rhombohedral Cu₃Na₂P₂Rb (No. 166)
functional: r²SCAN
calculated bandgap energy: 0.7 eV

monoclinic Cl₈K₄Tl₃ (No. 12)
functional: r2SCAN+rVV10
calculated bandgap energy: 0.0 eV

monoclinic tetrachlorostannane (SnCl₄) (No. 14)
functional: HSE06
calculated bandgap energy: 4.7 eV

monoclinic C₁₁H₁₂N₂O₂ (No. 4)
functional: HSE06
calculated bandgap energy: 4.6 eV